First-principles data

InTi5 (P-62m, no. 189), -0.5% biaxial strain in the (0001) plane
functional: HSE06
frequency of the lowest Γ-point optical mode (negative values denote imaginary frequencies): 118.7 1/cm

Au3Se4V (P-43m, no. 215), +1.5% biaxial strain in the (110) plane, other dimensions held
functional: PBEsol
frequency of the lowest Γ-point optical mode (negative values denote imaginary frequencies): 33.25 1/cm

potassium hydrosulfide (P21/m, no. 11)
functional: r2SCAN
frequency of the lowest Γ-point optical mode (negative values denote imaginary frequencies): 55.63 1/cm
orientationally averaged electronic relative permittivity ε_r,∞: 2.708
polarization-averaged long-wavelength refractive index: 1.645

AlCo2Ni (P4/mmm, no. 123), -2% uniaxial strain along [110]
functional: HSE03
frequency of the lowest Γ-point optical mode (negative values denote imaginary frequencies): 172.9 1/cm